{"formula": "GaB2As3", "sg": "P3m1", "case": "Si on the Ga site (site 2 of 2), with 16.7% silicon", "xc": "vdW-DF", "density of states within about 0.4 eV of the Fermi energy [states/eV per atom]": 0.193}